* BaPtAl2 intermetallic in R3m, rhombohedral, neutral aluminum vacancy (site 2 of 2), 32-atom cell: r2SCAN average outward relaxation of the first-neighbor shell around the defect -0.031 Å, largest host-atom relaxation distance 0.259 Å
* lanthanum zirconate pyrochlore, gadolinium substituting for lanthanum, 1 in 8: PBEsol cell parameter a 10.71 Å, ⟨dNN⟩ (dopant site, 8-fold coordination) 2.485 Å, relative variation of the volume per atom -0.780 %
* LaYRu2Zn intermetallic in Cm, monoclinic, hafnium substituting for yttrium, 1 in 6: OFR2 (remark: doubtful: it includes the strain energy of another functional's geometry) energy of substitution 0.2 eV
* potassium silver copper fluoride K2AgCuF6 in I4/mmm, tetragonal, neutral helium interstitial defect, 30-atom cell: HSE06 mean density of states in a window of roughly ±0.4 eV centred on EF 0.215 states/eV per atom
* magnesium mercury iodide MgHgI2 in P6_3/mmc, hexagonal: SevenNet-0 (machine-learned potential) formation energy from the elements -0.9 eV/atom
* Cs2ThH2S4 in P-1, triclinic: MACE-MPA-0 (machine-learned potential) formation energy from the elements -1.2 eV/atom
* Mn3Fe4Pd3Ni4 intermetallic in P4mm, tetragonal, copper substituting for nickel (site 4 of 4), 25% Cu: optB88-vdW mean density of states in a window of roughly ±0.4 eV centred on EF 0.960 states/eV per atom, DOS spin polarization near EF -41.86 %, net spin magnetisation per cell 24.5 μ_B, largest single-site spin moment (m_max) 3.587 μ_B
* ZrNbSi2As2 in P4mm, W substituting for Zr, 1 in 4: HSE06 energy of substitution 2.0 eV